Computed values

* Ni<sub>4</sub>Y<sub>3</sub>Si<sub>4</sub> in Immm, No. 71: LDA density of states within about 0.4 eV of the Fermi level 0.618 states/eV per atom
* Pb<sub>5</sub>Ir<sub>2</sub> in C2/c, No. 15: HSE12s density of states within about 0.4 eV of the Fermi level 0.407 states/eV per atom
* Al<sub>6</sub>N<sub>2</sub>P<sub>3</sub>Sb in Pm, No. 6: OFR2 density of states within about 0.4 eV of the Fermi level 0.085 states/eV per atom
* Fe<sub>2</sub>MnSi in P4/mmm, No. 123, spins up-up-down: LDA (VWN) density of states within about 0.4 eV of the Fermi level 0.946 states/eV per atom, spin polarisation near the Fermi level 21.83 %, largest spin moment on one atom 2.451 μB, energy relative to the parallel start 88.52 meV per Mn atom
* ordered Hf<sub>0.8</sub>Zr<sub>0.2</sub>Se<sub>1.6</sub>Te<sub>0.4</sub> in P3m1, No. 156: OFR2 density of states within about 0.4 eV of the Fermi level 0.180 states/eV per atom
* ordered SrMgZn<sub>0.5</sub>Hg<sub>1.5</sub>Si<sub>2</sub> in P1, No. 1: BEEF-vdW density of states within about 0.4 eV of the Fermi level 0.196 states/eV per atom
* HfSnPt2S8 in P2/m: LDA (remark: doubtful: it relaxed to a cell whose proportions differ from the given one's by over 8%) density of states within about 0.4 eV of the Fermi level 0.172 states/eV per atom
* Nb<sub>3</sub>Si<sub>5</sub>C<sub>8</sub> in P3m1, No. 156, +2.4% uniaxial strain along [1-100]: r2SCAN density of states within about 0.4 eV of the Fermi level 0.320 states/eV per atom, energy relative to the unstrained cell 7.347 meV/atom, uniaxial stress, positive in tension 8.344 GPa